DFT results

* first transition state of Mo-O bond breaking in the aqueous etching of MoO3 by H3PO4 (modeled with the MoO2(OH)-OMoO2OH cluster), no further explicit waters, etchant at 1 mol/L, a path on which the metal first binds the new group; at this point: Mo-O forms: ωB97M-V/SMD//B3LYP-D4 Wiberg bond order (WBO) of the molybdenum–oxygen bond to the leaving group 0.76, net atomic charge of the molybdenum centre from intrinsic atomic orbitals 1.96 e, IAO-derived partial atomic charge on the O being displaced -0.79 e, WBI(Mo–O, forming) 0.05
* second activated complex formed as F⁻ breaks the Mo–O bond of MoO2(OH)-OMoO2OH (a cluster mimicking MoO3) in aqueous solution, no further explicit waters, etchant at 1 mol/L, a path on which the metal first binds the new group; at this point: Mo-O breaks: ωB97M-V/SMD//B3LYP-D4 (remark: the vibrations don't confirm a saddle) Wiberg bond order (WBO) of the molybdenum–oxygen bond to the leaving group 0.04, net atomic charge of the molybdenum centre from intrinsic atomic orbitals 1.98 e, IAO-derived partial atomic charge on the O being displaced -0.76 e